Relaxed structures from a DFT study of one Re atom on free-standing monolayer 1T-TiS2 with two S vacancies, one in each face and as close as they can be

They can include metastable forms and reference structures, such as a clean host or a free molecule. Learned potentials proposed many of the starting structures, and made any amorphous part.

A slab (ReS30Ti16, net moment 1 μB), relaxed in r2SCAN+rVV10:
47
Lattice="13.645 0 0 -6.8225 11.8169 0 0 0 17" pbc="T T F"
S -3.893 11.238 6.494
S 0.445 2.458 7.107
S 4.493 2.419 7.299
S 7.584 8.145 7.271
S 5.926 5.184 7.424
S -0.943 5.411 7.437
S -2.553 8.337 7.408
S -0.67 11.359 7.422
S 9.33 5.325 7.476
S 2.565 5.365 7.482
S 0.895 8.376 7.522
S 7.73 2.426 7.583
S 10.959 2.445 7.555
Ti 2.42 1.363 7.746
S 2.627 11.337 7.671
S 4.402 8.552 7.807
Ti -5.325 10.221 7.985
Ti 0.761 4.462 8.736
Ti 5.941 7 8.71
Ti 9.342 7.275 8.743
Ti -2.526 10.491 8.686
Ti -0.919 7.456 8.842
Ti -0.96 1.69 8.862
Ti 4.135 4.131 8.894
Ti -2.607 4.52 8.939
Ti 2.543 7.28 8.925
Ti 6.016 1.388 8.954
Ti 7.656 4.286 8.996
Ti 0.76 10.287 8.987
Ti 9.349 1.533 9.14
S 6.558 11.221 9.13
Ti 4.014 10.45 9.191
Re 2.142 0.259 9.794
S 2.343 2.777 9.864
S -4.391 9.641 10.046
S 4.268 6.231 10.238
S 7.612 6.488 10.243
S 5.889 3.395 10.346
S -0.839 3.454 10.306
S 0.832 6.29 10.262
S -2.619 6.48 10.283
S -0.92 9.325 10.288
S 4.377 0.355 10.422
S 7.604 0.451 10.426
S 11.038 0.62 10.506
S 9.36 3.531 10.453
S 2.518 9.304 10.472

A slab (ReS30Ti16, net moment 1 μB), relaxed in r2SCAN+rVV10:
47
Lattice="13.645 0 0 -6.8225 11.8169 0 0 0 17" pbc="T T F"
S -4.234 10.879 6.62
S 4.533 2.723 6.826
S -2.579 8.133 7.115
S -0.863 11.311 7.054
S 7.719 2.444 7.209
S 5.937 5.339 7.228
S 9.334 5.32 7.241
S 0.84 8.254 7.241
S -0.89 5.27 7.28
S 2.464 5.341 7.317
S 2.454 11.301 7.288
Ti 2.987 1.191 7.427
S 0.721 2.24 7.416
S 11.096 2.364 7.385
S 7.487 8.377 7.408
S 4.332 8.526 7.607
Ti -2.463 10.117 8.36
Ti -5.492 10.291 8.435
Ti 6.036 1.501 8.533
Ti -0.848 7.209 8.609
Ti 9.374 7.241 8.631
Ti 0.596 10.28 8.593
Ti 4.113 4.26 8.654
Ti 7.721 4.316 8.717
Ti 11.057 4.415 8.71
Ti 5.902 7.006 8.651
Ti 2.455 7.296 8.733
Ti 9.337 1.51 8.758
Ti 0.844 4.335 8.812
Ti 3.683 10.342 8.874
Ti 12.664 1.656 9.041
Re 1.795 1.757 9.421
S 3.928 0.535 9.521
S 7.46 0.447 10.029
S 5.887 3.312 10.011
S -4.163 9.309 9.957
S -1.003 9.309 10.002
S -6.398 11.767 10.003
S 4.229 6.32 10.104
S -2.603 6.393 10.088
S 7.627 6.352 10.095
S 10.957 0.382 10.196
S 9.311 3.422 10.192
S 0.778 6.413 10.163
S 2.254 9.289 10.215
S -0.99 3.542 10.321
S 2.568 3.676 10.38

A slab (ReS30Ti16, net moment 1 μB), relaxed in r2SCAN+rVV10:
47
Lattice="13.645 0 0 -6.8225 11.8169 0 0 0 17" pbc="T T F"
S -3.878 11.41 6.51
S 7.534 8.131 6.732
S 4.423 2.59 6.87
S -2.569 8.348 6.94
S 7.715 2.574 7.004
S 9.359 5.383 7.046
S -0.648 11.37 6.966
S 5.922 5.459 7.13
S 0.9 8.436 7.115
S -0.829 5.411 7.186
S 2.448 5.479 7.167
S 4.278 8.407 7.172
S 11.15 2.467 7.262
S 2.796 11.356 7.312
Ti -5.733 10.265 7.451
S 0.589 0.81 8.028
Ti 2.966 1.409 8.121
Ti -2.394 10.394 8.173
Ti 9.338 7.355 8.326
Ti 6.062 1.519 8.417
Ti 9.169 1.621 8.452
Ti 4.23 4.494 8.494
Ti 7.565 4.546 8.53
Ti -0.943 7.573 8.461
Ti 0.976 10.383 8.526
Ti 10.977 4.611 8.6
Ti 2.573 7.456 8.55
Ti 5.989 7.547 8.596
Ti 0.781 4.791 8.733
Ti 4.338 10.145 8.789
Ti 12.43 1.778 8.978
S -4.741 9.691 9.443
Re 6.636 10.791 9.509
S 2.429 3.238 9.579
S 4.269 0.471 9.707
S -0.926 9.489 9.836
S 7.689 0.547 9.926
S 5.931 3.466 9.886
S 9.339 3.464 9.948
S 4.213 6.348 9.93
S 7.738 6.464 9.893
S -2.645 6.614 9.893
S 0.798 6.587 10.042
S 2.459 9.316 10.069
S -0.862 3.668 10.151
S 11.556 0.202 10.345
S 5.695 8.932 10.49

A slab (ReS30Ti16, net moment 3 μB), relaxed in r2SCAN+rVV10:
47
Lattice="13.645 0 0 -6.8225 11.8169 0 0 0 17" pbc="T T F"
S 0.872 8.382 6.844
S 4.35 8.355 6.844
S 2.588 11.408 6.841
S 9.329 5.389 6.941
S 4.221 2.438 7.028
S 7.596 2.503 6.976
S 11.004 2.611 7.006
S 2.507 5.332 7.028
S 5.965 5.329 6.974
S -0.784 5.398 7.036
S 7.761 8.228 7.005
S -2.544 8.443 7.04
S -0.954 11.323 7.032
S 0.52 1.992 7.518
S -4.845 11.282 7.512
Ti 4.22 10.318 8.12
Ti 2.577 7.415 8.245
Ti 9.231 1.539 8.316
Ti 5.953 7.22 8.315
Ti -0.797 7.422 8.33
Ti 0.885 10.344 8.25
Ti -2.646 4.663 8.402
Ti -4.114 7.194 8.41
Ti 6.012 1.455 8.482
Ti 2.764 1.6 8.511
Ti 7.651 4.412 8.486
Ti 4.265 4.478 8.482
Ti 0.84 4.585 8.592
Ti -2.432 10.255 8.599
Re 6.537 11.658 8.559
Ti 12.283 2.148 8.819
Ti 8.001 9.574 8.813
S 2.626 9.395 9.638
S 7.738 0.441 9.794
S 11.242 0.369 9.755
S 9.39 3.427 9.823
S 7.658 6.421 9.825
S 0.943 6.535 9.819
S 4.251 6.486 9.789
S -0.695 9.368 9.824
S 5.942 9.556 9.751
S 4.24 0.483 9.916
S 2.537 3.438 9.915
S 5.973 3.45 9.882
S -2.443 6.471 9.883
S -0.882 3.872 10.157
S -3.919 9.123 10.159

A slab (ReS30Ti16, net moment 1 μB), relaxed in r2SCAN+rVV10:
47
Lattice="13.645 0 0 -6.8225 11.8169 0 0 0 17" pbc="T T F"
S 4.235 8.13 6.622
S 7.796 8.264 6.679
S 4.549 2.518 6.786
S 6.027 5.394 6.835
S -2.507 8.386 6.81
S -4.153 11.427 6.808
S 9.408 5.415 6.912
S -0.822 5.455 6.906
S 2.575 5.488 6.896
S 13.203 0.037 6.991
S 7.805 2.499 6.997
S 10.965 2.498 7.04
S 0.918 8.494 6.99
S -0.657 11.359 6.972
S 2.875 11.27 7.478
Re 5.01 10.049 7.579
Ti -5.86 10.15 7.959
Ti 3.122 1.467 8.13
Ti 5.96 7.47 8.188
Ti -2.534 10.298 8.244
Ti 4.348 4.512 8.265
Ti 0.904 4.801 8.349
Ti -4.253 7.392 8.292
Ti -0.916 7.491 8.283
Ti 2.69 7.549 8.349
Ti 6.208 1.528 8.407
Ti -2.57 4.564 8.368
Ti 7.651 4.598 8.39
Ti 0.765 10.307 8.468
Ti 12.294 1.512 8.559
Ti 9.266 1.689 8.639
S 2.474 3.285 9.396
S -0.681 3.425 9.586
S -4.292 9.441 9.617
S 6.084 9.565 9.583
Ti 3.818 10.616 9.571
S 4.351 0.507 9.714
S 4.34 6.465 9.684
S 7.694 6.536 9.721
S 5.965 3.553 9.758
S -2.529 6.485 9.758
S 0.867 6.467 9.774
S -0.916 9.363 9.792
S 7.668 0.495 9.946
S 9.385 3.672 9.884
S 2.273 9.084 10.176
S 11.039 0.927 10.378

A slab (ReS30Ti16, net moment 1 μB), relaxed in r2SCAN+rVV10:
47
Lattice="13.645 0 0 -6.8225 11.8169 0 0 0 17" pbc="T T F"
S 0.775 2.581 6.093
S 10.672 2.648 7.445
S 4.574 2.494 7.699
Ti -0.681 2.313 7.821
Ti 2.244 2.37 7.836
S 7.5 2.524 7.755
S 5.918 5.404 7.842
S 9.29 5.507 7.829
S 4.261 8.227 7.755
S 0.808 8.319 7.815
S 7.655 8.388 7.849
S 2.446 5.155 7.86
S -0.808 5.267 7.853
S -2.598 8.436 7.942
S -0.974 11.307 7.922
S 2.647 11.317 7.85
S -4.513 11.779 8.348
S 12.759 -0.001 8.532
Ti 9.111 1.632 8.941
Ti 10.966 4.386 9.142
Ti 4.212 10.025 9.119
Ti 2.522 7.277 9.214
Ti -0.917 7.439 9.23
Ti 7.648 10.149 9.247
Ti 0.889 10.327 9.179
Ti 4.302 4.342 9.259
Ti 7.61 4.523 9.29
Ti -4.233 7.347 9.344
Ti 5.949 7.264 9.334
Ti 5.915 1.411 9.424
Re 0.785 1.512 9.509
Ti 0.787 4.591 9.493
Ti -2.501 10.443 9.512
S -0.88 3.056 10.334
S 2.412 3.055 10.384
S 7.813 0.491 10.584
S 9.389 3.337 10.57
S -2.581 6.317 10.645
S 2.571 9.321 10.601
S 5.926 3.439 10.724
S 4.209 6.31 10.671
S -0.792 9.3 10.709
S -4.365 9.395 10.73
S 5.908 9.393 10.658
S 0.802 6.444 10.781
S 7.669 6.387 10.756
S 4.478 0.417 10.907

A slab (ReS30Ti16, net moment 3 μB), relaxed in r2SCAN+rVV10:
47
Lattice="13.645 0 0 -6.8225 11.8169 0 0 0 17" pbc="T T F"
S 0.957 2.416 6.448
S -0.888 5.415 6.444
S 2.643 5.413 6.41
S 6.089 5.378 6.505
S 0.874 8.389 6.501
S 4.397 8.376 6.503
S 4.33 2.397 6.559
S 9.371 5.411 6.6
S 11.033 2.37 6.669
S -2.585 8.461 6.714
S -0.911 11.233 6.732
S 2.582 11.405 6.703
S 7.774 2.346 6.754
S 7.729 8.652 6.863
Ti 0.889 4.546 7.797
Ti 2.6 7.338 7.789
Ti -0.784 1.753 7.879
Ti 4.347 4.437 7.912
Ti 5.977 7.186 7.913
Ti -0.765 7.27 7.91
Ti 2.628 1.802 8.01
Ti 7.762 4.32 8.019
Ti -2.56 4.473 7.966
Ti 4.129 10.222 7.962
Ti 0.921 10.323 7.966
Ti 6.05 1.471 8.081
Ti -4.161 7.273 8.115
Ti -2.28 10.116 8.343
Ti 9.607 1.329 8.465
Ti 7.699 9.82 8.797
S 0.825 0.281 9.063
S 4.114 0.449 9.294
S -0.724 3.495 9.332
S 0.968 6.401 9.291
S 4.276 6.397 9.312
S 5.976 3.437 9.421
S 2.582 3.573 9.371
S -2.411 6.343 9.438
S 7.646 6.374 9.425
S 2.56 9.266 9.378
S 7.639 0.395 9.521
S 9.447 3.553 9.494
S -0.638 9.215 9.542
Re 5.324 11.675 9.506
S -4.023 9.176 9.792
S 5.724 9.349 9.789
S 10.638 0.984 10.59

A slab (ReS30Ti16, net moment 3 μB), relaxed in r2SCAN+rVV10:
47
Lattice="13.645 0 0 -6.8225 11.8169 0 0 0 17" pbc="T T F"
S 10.969 2.603 6.615
S -0.755 5.444 6.829
S 0.893 8.426 6.773
S 4.35 8.404 6.784
S 2.583 11.405 6.754
S 7.531 2.609 6.923
S 2.568 5.348 6.902
S 0.864 0.771 7.023
S 5.943 5.463 7.014
S 9.304 5.618 6.975
S -0.993 11.334 7.043
S -2.555 8.535 7.095
S 4.008 2.304 7.181
S 7.708 9.099 7.555
Ti -1.025 1.807 7.96
Ti 9.235 1.664 8.114
Ti 0.937 10.444 8.137
Ti -2.576 4.574 8.158
Ti -0.683 7.408 8.241
Ti 2.592 7.439 8.178
Ti 4.092 10.254 8.207
Ti 5.88 1.513 8.432
Ti 4.275 4.471 8.393
Ti 0.879 4.749 8.42
Ti 5.874 7.466 8.389
Ti 7.655 4.62 8.453
Re 6.555 11.033 8.467
Ti -3.959 7.368 8.56
Ti 2.478 1.389 8.849
Ti -2.184 10.163 8.77
S 11.477 0.481 9.405
S -0.784 3.417 9.529
S 7.8 0.554 9.639
S 9.446 3.458 9.641
S 2.5 9.373 9.651
S 2.442 3.451 9.825
S 5.965 3.511 9.82
S -2.331 6.283 9.779
S 4.213 6.434 9.755
S 0.958 6.523 9.779
S -0.459 9.304 9.847
S 7.701 6.662 9.881
Ti 7.879 9.294 9.882
S 4.31 0.425 9.958
S 5.552 9.333 10.014
S -5.755 11.698 10.295
S -3.561 9.062 10.385

A slab (ReS30Ti16, net moment 1 μB), relaxed in r2SCAN+rVV10:
47
Lattice="13.645 0 0 -6.8225 11.8169 0 0 0 17" pbc="T T F"
S 0.953 2.817 6.585
S 11.141 2.478 6.81
S 4.415 2.561 6.794
S -0.932 5.53 6.828
S 2.673 5.512 6.833
S 0.818 8.392 6.892
S 2.645 11.312 6.941
S 7.725 2.551 6.995
S 4.251 8.354 6.98
S -0.929 11.303 7.036
S 6.088 5.545 7.075
S 9.353 5.556 7.116
S -2.648 8.513 7.156
S 1.018 0.118 7.667
S 7.603 8.761 7.796
Ti -0.731 1.681 8.097
Ti 2.672 1.846 8.061
Ti 0.838 4.513 8.114
Ti 9.407 1.547 8.267
Ti -2.543 4.457 8.316
Ti 4.355 4.566 8.317
Ti -0.761 7.339 8.324
Ti 2.471 7.326 8.289
Ti 0.923 10.396 8.266
Ti 6.014 1.505 8.391
Ti 7.698 4.516 8.548
Ti 4.064 10.11 8.484
Ti 5.745 7.426 8.605
Ti -4.023 7.333 8.681
Ti -2.28 10.225 8.707
Re 6.484 10.539 8.877
S 11.606 0.407 9.559
S 4.045 0.583 9.557
S -0.705 3.416 9.623
S 2.514 3.463 9.609
S 7.752 0.544 9.722
S 0.835 6.375 9.727
S 9.506 3.376 9.787
S 5.951 3.452 9.809
S 2.365 9.296 9.828
S -2.376 6.278 9.897
S 4.061 6.288 9.868
S -0.633 9.326 9.889
S 7.695 6.413 10.082
Ti 7.69 8.815 10.178
S 5.372 9.079 10.415
S -3.756 9.28 10.353

A slab (ReS30Ti16, net moment 1 μB), relaxed in r2SCAN+rVV10:
47
Lattice="13.645 0 0 -6.8225 11.8169 0 0 0 17" pbc="T T F"
S 0.943 2.809 6.598
S 4.414 2.54 6.806
S 11.128 2.481 6.821
S -0.937 5.522 6.845
S 2.664 5.495 6.839
S 0.808 8.382 6.899
S 2.621 11.306 6.934
S 7.756 2.519 7.039
S 4.246 8.335 6.968
S 6.094 5.525 7.088
S 9.354 5.545 7.136
S -0.934 11.295 7.055
S -2.66 8.508 7.173
S 1 0.112 7.645
S 7.576 8.779 7.811
Ti -0.735 1.683 8.096
Ti 2.675 1.825 8.075
Ti 0.835 4.5 8.132
Ti 9.501 1.486 8.347
Ti -2.543 4.457 8.34
Ti 4.35 4.547 8.313
Ti -0.769 7.327 8.34
Ti 2.454 7.315 8.292
Ti 0.912 10.38 8.274
Ti 6.057 1.503 8.407
Ti 4.049 10.1 8.454
Ti 7.714 4.474 8.551
Ti 5.729 7.405 8.594
Ti -4.025 7.328 8.703
Ti -2.287 10.219 8.723
Re 6.454 10.574 8.882
S 11.555 0.406 9.553
S 4.04 0.571 9.57
S -0.705 3.398 9.64
S 2.518 3.452 9.616
S 0.836 6.365 9.742
S 7.753 0.519 9.752
S 5.953 3.437 9.819
S 9.512 3.373 9.817
S 2.367 9.285 9.823
S -2.376 6.272 9.92
S 4.062 6.272 9.867
S -0.639 9.316 9.904
S 7.683 6.413 10.083
Ti 7.673 8.807 10.176
S 5.362 9.075 10.402
S -3.773 9.273 10.368

A slab (ReS30Ti16, net moment 1 μB), relaxed in r2SCAN+rVV10:
47
Lattice="13.645 0 0 -6.8225 11.8169 0 0 0 17" pbc="T T F"
S 0.99 2.671 6.594
S 11.104 2.427 6.795
S 4.362 2.559 6.842
S -0.877 5.505 6.776
S 7.589 2.591 6.932
S 2.708 5.606 6.893
S 0.936 8.402 6.956
S -0.938 11.312 7.016
S 6.039 5.511 7.076
S 9.357 5.505 7.058
S -2.559 8.486 7.06
S 2.586 11.326 7.067
S 4.63 8.868 7.279
S 7.721 8.47 7.551
Ti -0.694 1.77 7.998
S -5.779 11.787 7.987
Ti 2.657 1.802 8.133
Ti 0.902 4.552 8.099
Ti 9.185 1.628 8.174
Ti -2.53 4.459 8.241
Ti -0.76 7.315 8.291
Ti 5.904 1.462 8.41
Ti 4.329 4.574 8.368
Ti 0.762 10.333 8.356
Ti 7.658 4.526 8.545
Ti 2.441 7.343 8.503
Re 6.301 10.203 8.462
Ti -3.945 7.338 8.557
Ti 5.837 7.34 8.682
Ti -2.312 10.201 8.653
Ti 3.729 10.349 8.843
S 11.918 0.252 9.562
S 4.04 0.539 9.614
S -0.729 3.4 9.563
S 2.5 3.451 9.647
S 7.735 0.565 9.733
S 9.494 3.365 9.718
S 5.951 3.454 9.82
S -2.346 6.228 9.838
S 0.821 6.312 9.776
S -0.716 9.272 9.912
S 4.087 6.26 9.95
Ti 7.711 8.783 9.952
S 7.75 6.397 10.056
S 2.209 9.23 10.068
S -3.757 9.209 10.277
S 5.452 9.081 10.406

A slab (ReS30Ti16, net moment 3 μB), relaxed in r2SCAN+rVV10:
47
Lattice="13.645 0 0 -6.8225 11.8169 0 0 0 17" pbc="T T F"
S 2.168 11.463 6.543
S 11.129 2.477 6.731
S 0.979 2.374 6.81
S -0.826 5.437 6.826
S 4.806 8.77 6.816
S 4.276 2.522 6.948
S 7.58 2.582 6.882
S 2.651 5.494 6.905
S 0.929 8.346 6.923
S 6.058 5.542 7.009
S 9.395 5.529 7.009
S -1.126 11.336 7.038
S -2.556 8.461 7.18
S 7.873 8.813 7.463
Ti 3.462 10.232 7.937
Ti 9.258 1.529 8.053
Ti -0.832 1.682 8.124
Re 6.058 10.317 8.116
Ti 0.868 4.418 8.185
Ti 11.092 4.397 8.265
Ti 4.379 4.585 8.349
Ti -0.791 7.257 8.324
Ti 0.637 10.352 8.254
Ti 5.958 1.518 8.399
Ti 2.675 1.741 8.402
Ti 7.715 4.539 8.437
Ti 2.392 7.241 8.476
Ti 6.055 7.447 8.541
Ti -3.974 7.242 8.642
Ti -2.298 10.176 8.794
S 0.985 0.003 9.044
S 11.319 0.124 9.135
S 7.754 0.547 9.643
S -0.795 3.332 9.66
S 9.458 3.323 9.656
S 2.437 9.322 9.725
Ti 7.9 9.56 9.699
S 4.195 0.55 9.787
S 2.56 3.501 9.766
S 5.994 3.503 9.794
S 0.846 6.262 9.806
S 4.237 6.437 9.801
S -2.335 6.183 9.876
S 7.767 6.433 9.94
S -0.618 9.243 9.938
S 5.708 9.252 10.204
S -3.677 9.085 10.457

A slab (ReS30Ti16, net moment 3 μB), relaxed in r2SCAN+rVV10:
47
Lattice="13.645 0 0 -6.8225 11.8169 0 0 0 17" pbc="T T F"
S 0.626 2.664 6.558
S 10.821 2.792 6.641
S -4.401 11.047 6.755
S 4.262 2.395 6.94
S 7.473 2.51 6.904
S 9.179 5.507 6.87
S 5.781 5.409 7.024
S -0.904 5.566 6.964
S 2.497 5.382 7.053
S 4.125 8.324 7.198
S 0.78 8.416 7.205
S 7.536 8.425 7.177
S -2.699 8.485 7.239
S -0.889 11.281 7.169
S 10.933 0.057 7.809
Ti 2.254 1.315 7.751
Ti -1.053 1.905 7.901
Ti 9.195 1.796 8.162
Ti 10.986 4.536 8.254
Ti 9.274 7.213 8.314
Ti 0.772 4.428 8.373
Ti 7.478 4.462 8.395
Ti 5.832 1.411 8.529
Ti 4.193 4.302 8.452
Ti -1.067 7.341 8.493
Ti 2.386 7.144 8.614
Ti 5.926 7.248 8.559
Ti -2.703 10.661 8.619
Ti 0.531 10.129 8.726
Ti -5.829 10.295 8.653
Ti 4.135 9.828 8.84
S 0.274 0.542 9.348
S 7.924 0.474 9.61
S -1.052 3.403 9.637
S 2.43 2.989 9.68
S 9.317 3.452 9.702
S -2.732 6.406 9.846
Re 2.6 0.479 9.931
S 5.898 3.472 9.869
S 0.675 6.232 9.936
S 4.151 6.22 9.94
S 7.66 6.369 9.9
S -1.037 9.295 10.048
S 5.987 9.31 10.017
S 2.368 9.228 10.096
S -4.274 9.868 10.266
S 4.853 0.473 10.442

A slab (ReS30Ti16, net moment 3 μB), relaxed in r2SCAN+rVV10:
47
Lattice="13.645 0 0 -6.8225 11.8169 0 0 0 17" pbc="T T F"
S -4.076 11.516 6.655
S 7.532 8.114 6.835
S 4.455 2.578 6.935
S 0.827 2.424 6.992
S -0.896 5.432 7.026
S 2.584 5.454 7.044
S -2.623 8.387 7.018
S -0.768 11.367 7.026
S 11.093 2.418 7.093
S 7.764 2.462 7.124
S 5.982 5.386 7.144
S 9.351 5.36 7.052
S 0.849 8.392 7.076
S 4.264 8.395 7.155
S 2.678 11.269 7.227
Ti -5.821 10.288 7.566
Ti 2.811 1.642 8.114
Ti -2.507 10.434 8.293
Ti -0.849 1.672 8.445
Ti 0.863 4.48 8.368
Ti 9.32 7.289 8.377
Ti -0.926 7.414 8.422
Ti 6.073 1.464 8.516
Ti 9.371 1.486 8.529
Ti 4.319 4.524 8.538
Ti 11.052 4.479 8.499
Ti 2.469 7.353 8.5
Ti 0.9 10.335 8.516
Ti 7.653 4.421 8.585
Ti 5.96 7.468 8.557
Ti 4.254 10.154 8.734
S -4.749 9.75 9.535
Re 6.675 10.878 9.545
S 4.144 0.527 9.717
S 2.536 3.343 9.738
S -0.996 9.404 9.81
S -0.785 3.446 9.883
S 5.975 3.439 9.95
S 0.777 6.367 9.855
S 4.176 6.353 9.94
S 7.729 6.442 9.91
S -2.607 6.474 9.856
S 11.505 0.383 9.97
S 7.696 0.475 9.957
S 9.425 3.419 9.954
S 2.432 9.279 10.021
S 5.635 8.98 10.345

A slab (ReS30Ti16), relaxed in r2SCAN+rVV10:
47
Lattice="13.645 0 0 -6.8225 11.8169 0 0 0 17" pbc="T T F"
S 4.346 2.51 6.922
S 11.036 2.441 7.001
S 7.674 2.462 7.013
S -0.854 5.415 6.991
S 5.971 5.416 7.017
S 9.379 5.415 6.976
S 2.575 5.456 7.021
S 7.63 8.339 7.001
S -2.566 8.367 6.994
S 0.875 8.383 7.05
S -0.807 11.315 7.02
S 0.794 2.367 7.08
S -4.374 11.32 7.077
S 4.284 8.488 7.188
S 2.671 11.288 7.181
Ti 2.785 1.607 8.233
Ti 0.842 4.434 8.375
Ti 7.668 4.423 8.444
Ti 11.029 4.476 8.406
Ti 9.398 7.322 8.416
Ti -0.857 7.387 8.391
Ti -2.564 10.342 8.378
Ti 6.066 1.474 8.459
Ti 9.36 1.514 8.465
Ti 12.668 1.637 8.457
Ti 4.3 4.514 8.458
Ti 5.999 7.347 8.46
Ti 2.534 7.355 8.468
Ti 7.742 10.159 8.46
Ti 0.805 10.338 8.469
Ti 4.141 10.278 8.752
S 4.196 0.525 9.771
S 2.554 3.379 9.767
S 5.973 3.453 9.846
S -2.56 6.406 9.833
S 0.818 6.372 9.834
S -0.898 9.351 9.837
S 7.621 0.492 9.896
S -0.841 3.462 9.862
S 9.373 3.51 9.86
S 4.236 6.361 9.891
S 7.714 6.37 9.86
S -4.25 9.367 9.862
S 2.48 9.311 10.025
Re 6.068 11.383 9.993
S 10.955 0.718 10.076
S 6.103 9.133 10.078

A slab (ReS30Ti16, net moment 1 μB), relaxed in r2SCAN+rVV10:
47
Lattice="13.645 0 0 -6.8225 11.8169 0 0 0 17" pbc="T T F"
S -4.203 11.22 6.096
S 7.64 7.941 7.44
S 4.449 2.736 7.7
S 5.938 5.256 7.75
Ti 3.173 0.783 7.835
S 7.641 2.447 7.844
S 11.097 2.458 7.846
S 9.421 5.315 7.832
S 0.788 8.379 7.812
S 4.305 8.477 7.847
Ti -5.159 10.095 7.827
S 2.436 11.414 7.76
S 2.489 5.347 7.92
S -0.805 5.373 7.939
S -2.658 8.509 7.856
S -1.131 11.382 7.859
S 1.126 2.045 8.353
S 6.384 11.071 8.544
Ti 5.974 7.099 8.931
Ti 9.296 7.326 9.143
Ti 3.968 10.475 9.127
Ti 12.614 1.573 9.249
Ti -0.832 7.333 9.237
Ti 2.569 7.453 9.177
Ti 0.748 10.384 9.22
Ti 9.27 1.54 9.334
Ti 5.913 1.567 9.265
Ti 7.728 4.348 9.288
Ti -2.561 4.5 9.343
Ti 4.179 4.437 9.421
Ti 0.969 4.462 9.507
Ti -2.446 10.23 9.497
Re -5.113 11.768 9.514
S -4.61 9.553 10.335
S 3.86 0.589 10.388
S -2.64 6.45 10.645
S 4.337 6.547 10.575
S 7.588 6.495 10.562
S 2.538 9.407 10.609
S 11.089 0.448 10.662
S 7.57 0.517 10.676
S -0.865 3.365 10.733
S 5.947 3.442 10.72
S 0.84 6.514 10.711
S 9.366 3.478 10.753
S -0.839 9.316 10.789
S 2.602 3.701 10.904

A slab (ReS30Ti16, net moment 1 μB), relaxed in r2SCAN+rVV10:
47
Lattice="13.645 0 0 -6.8225 11.8169 0 0 0 17" pbc="T T F"
S -2.569 8.354 6.441
S -0.797 11.421 6.403
S 7.731 2.596 6.513
S 0.895 8.392 6.495
S 2.646 11.45 6.503
S -4.256 11.468 6.461
S 4.251 2.561 6.573
S 9.406 5.422 6.605
S -0.773 5.357 6.707
S 2.47 5.424 6.732
S 4.358 8.367 6.707
S 7.582 8.393 6.677
S 5.939 5.573 6.763
S 11.393 2.376 6.875
Ti -2.431 10.337 7.787
Ti 0.828 10.408 7.793
Ti 6.043 1.556 7.91
Ti 9.238 1.573 7.926
Ti -0.898 7.535 7.89
Ti -5.697 10.289 7.894
Ti 2.883 1.397 8.033
Ti 7.637 4.554 8.033
Ti -4.243 7.388 7.965
Ti 2.585 7.468 7.967
Ti 4.093 10.294 7.968
Ti 4.319 4.52 8.086
Ti -2.595 4.578 8.106
Ti 0.814 4.799 8.336
Ti 5.962 7.661 8.472
Ti 12.377 1.756 8.81
S 0.679 0.583 9.121
S 7.679 0.517 9.321
S 2.457 3.36 9.308
S -4.15 9.45 9.33
S -0.801 9.459 9.29
S 4.397 0.464 9.376
S 5.981 3.47 9.429
S 9.367 3.451 9.431
S -2.537 6.561 9.422
S 2.483 9.413 9.383
S 4.168 6.433 9.529
S 7.809 6.421 9.498
S 0.84 6.67 9.535
Re 5.957 10.605 9.519
S 10.961 0.295 9.793
S -0.878 3.76 9.785
S 6.166 8.731 10.597

A slab (ReS30Ti16, net moment 1 μB), relaxed in r2SCAN+rVV10:
47
Lattice="13.645 0 0 -6.8225 11.8169 0 0 0 17" pbc="T T F"
S 4.216 8.117 6.096
S 7.658 2.499 6.212
S -2.548 8.34 6.247
S 5.979 5.302 6.289
S 0.871 8.375 6.279
S 7.684 8.453 6.268
S -0.751 11.3 6.324
S -4.27 11.37 6.34
S 4.28 2.41 6.392
S -0.769 5.322 6.438
S 2.481 5.269 6.425
S 9.458 5.367 6.355
S 2.958 11.227 6.612
S 11.427 2.263 6.663
Re 11.931 0.049 7.486
Ti 9.264 1.586 7.504
Ti 5.849 7.353 7.493
Ti 2.64 7.379 7.578
Ti 9.378 7.316 7.657
Ti -0.91 7.469 7.709
Ti -2.452 10.278 7.666
Ti 0.907 10.251 7.734
Ti 6.07 1.434 7.781
Ti 4.25 4.364 7.822
Ti 7.651 4.482 7.764
Ti -5.795 10.244 7.752
Ti 2.852 1.343 7.877
Ti -2.476 4.491 7.857
Ti 0.846 4.717 8.069
S 0.434 0.746 8.456
S 5.693 9.772 8.647
S 7.949 0.434 9.142
S 9.478 3.307 9.143
S 7.624 6.443 9.061
S 4.329 6.471 9.08
S 4.383 0.402 9.242
Ti 11.976 1.723 9.173
S 2.513 3.341 9.155
S 6.031 3.438 9.189
S -2.602 6.502 9.168
S 0.88 6.561 9.249
S -4.278 9.359 9.155
S -0.822 9.369 9.154
Ti 3.646 11.034 9.165
S 2.368 9.082 9.299
S -0.822 3.876 9.56
S 11.021 0.597 10.904

A slab (ReS30Ti16, net moment 1 μB), relaxed in r2SCAN+rVV10:
47
Lattice="13.645 0 0 -6.8225 11.8169 0 0 0 17" pbc="T T F"
S 1.135 2.751 6.51
S 10.824 2.46 6.735
S 4.471 2.537 6.869
S -0.862 5.416 6.938
S 6.103 5.399 7.006
S 9.358 5.418 7.049
S 2.716 5.572 6.961
S 7.704 2.403 7.13
S 0.947 8.381 7.112
S -2.536 8.395 7.186
S -0.839 11.201 7.165
S 2.611 11.321 7.171
S 7.73 8.427 7.264
S 4.425 8.563 7.307
Ti -0.786 1.718 7.452
S 1.013 0.104 8.032
Ti 2.721 1.864 8.119
Ti 0.999 4.55 8.166
Ti 11.059 4.408 8.327
Ti 4.363 4.494 8.415
Ti 6.025 1.418 8.495
Ti 7.737 4.28 8.533
Ti 6.004 7.136 8.454
Ti -0.723 7.216 8.461
Ti 2.67 7.476 8.519
Ti 0.935 10.321 8.548
Ti 9.543 1.416 8.598
Ti -4.147 7.199 8.604
Ti -2.268 10.1 8.734
Ti 4.146 10.504 8.785
Ti 7.774 9.876 8.982
S -0.787 2.864 9.445
Re 12.676 0.348 9.508
S 4.035 0.488 9.58
S 2.556 3.463 9.703
S 0.947 6.271 9.831
S 7.617 0.475 9.933
S 5.981 3.407 9.886
S 9.481 3.47 9.895
S -2.402 6.222 9.894
S 4.331 6.387 9.923
S 7.684 6.36 9.95
S -0.705 9.217 10.042
S 2.489 9.289 10.066
S -4.059 9.237 10.155
S 5.966 9.904 10.341
S 10.596 0.466 10.49
